Computed values

Co (space group P6$_{3}$/mmc), [$\bar{1}$2$\bar{1}$0]-oriented step edge on the (10$\bar{1}$0) face, one-layer step derived from non-reconstructed vicinal (30$\bar{3}$1), 11.9 Å terraces capped by a narrowly spaced plane pair, second most energetically favorable edge termination at the PBEsol level, its lowest-coordination site being Co with 6 nearest neighbors by LDA on rescaled PBEsol geometries (remark: the same calculation in r2SCAN+rVV10 missed its lab check) => step formation energy per period 734 meV, step formation energy per length 301.9 meV/Å
TiN (space group Fm-3m), B step (close-packed, with a triangular microfacet) on the Ti-ended (111) surface, unreconstructed, one layer high, from the vicinal (332) surface with terraces 13.8 Å wide, second lowest-energy edge termination in PBEsol at midway chemical potentials, whose least coordinated atom is Ti with 2 neighbours, with 0.33 fewer N atoms per period than the crystal and its terraces would have by LDA on rescaled PBEsol geometries (remark: the same calculation in r2SCAN+rVV10 missed its lab check; the unreconstructed terrace may be unstable against steps) => step formation energy per period (chemical potentials midway between the pure elements' limits) 942 meV, step formation energy per length (chemical potentials midway between the pure elements' limits) 318.6 meV/Å, step formation energy per period (Ti-rich, at pure Ti's chemical potential) 216 meV, step formation energy per period (N-rich, at pure N's chemical potential) 1668 meV
Ti (space group P6$_{3}$/mmc), [1$\bar{1}$00]-oriented open step edge on the (0001) face, vicinal (1 1 $\bar{2}$ 11), 8.0 Å terraces, step height 1 ML, no reconstruction, avg. of 2 alternating steps by r²SCAN+rVV10 on rescaled PBEsol geometries (remark: this method missed its lab check; run without spin, though a magnetic state lies lower) => step formation energy per period 457 meV, step formation energy per length 90.0 meV/Å